Crystal; System; Functional; e²qQ/h of ²⁷Al [MHz]; net unpaired spin inside the atomic Voronoi polyhedron [electrons]
2H-aluminum nitride; point defect Ni_{Al}, charge -1, spin 1, about Cs symmetry, nucleus: Al with 4 N at 1.89 to 1.90 Å, 4.95 Å from the atom with the most spin; r²SCAN on HSE06 geometries; 0.75; 0.002
corundum (aluminum oxide); N_{O}-Mg_{Al} associate, charge +1, spin 1/2, about C1 symmetry, nucleus: Al with 5 O at 1.85 to 1.97 Å and 1 N at 1.93 Å, 1.93 Å from the atom with the most spin; DD-PBE0 on HSE06 geometries; -5.19; -0.004